Simulation summary

PBE+D3 run on hexagonal La2O3 in P-3m1, (0001) surface, 12.1 Å film finished: ionization potential = 5.5 eV